Computed values

1. Hf₄AuMgAl₆ (C2/m, No. 12): DFT (PBEsol) mean bond length between the Mg site and its 6 nearest neighbours 2.642 Å
2. thortveitite-type Mg₂As₂O₇ (C2/m, No. 12): DFT (PBE) mean bond length between the Mg site and its 6 nearest neighbours 2.140 Å
3. MgSe₂O₅ (C2/c, No. 15): DFT (PBEsol) mean bond length between the Mg site and its 6 nearest neighbours 2.096 Å
4. Li₂MgGeO₄ (C2/m, No. 12): DFT (PBEsol) mean bond length between the Mg site and its 6 nearest neighbours 2.059 Å
5. Mg₃SeTe₂ (C2/m, No. 12): r2SCAN meta-GGA mean bond length between the Mg site and its 6 nearest neighbours 2.898 Å
6. CdMgW₂O₈ (P2, No. 3): DFT-LDA mean bond length between the Mg site and its 6 nearest neighbours 2.104 Å